First-principles data

Sn3SiO (Cmcm) / DFT-r2SCAN / electronic density of states near the Fermi level (within about 0.2 eV) 0.327 states/eV per atom